DFT results

vdW-DF2 gives NH₂ on the bare rhenium (0001) surface (molecular adsorption, coverage 0.95 nm⁻²) a shortest bond from adsorbate N to surface Re of 2.21 Å.